Simulation summary

PET-OMat-S (machine-learned potential) gives Mg2Zn4S5Se (P3m1, trigonal) an elastic stiffness coefficient c44 of 21.45 GPa.